Simulation summary

We ran r²SCAN+rVV10 on the (100) facet of Ni₂P₂Sc (I4/mmm, tetragonal) (3.7 Å film) and found that its γ_surf is 1.91 J m-2.